Computed values

| formula | system | functional | remark | E(+2/+1) − EV in bixbyite In₂O₃ [eV] | E(+1/0) − EV in bixbyite In₂O₃ [eV] |
|---|---|---|---|---|---|
| O vacancy near the a-Al₂O₃/c-In₂O₃(001) (bixbyite) interface | 0.0 Å from interface 1, on the bixbyite In₂O₃ side | TASK | one site in one model; a metastable level in HSE06; the same calculation in HSE06 missed its lab check | 2.03 | 1.30 |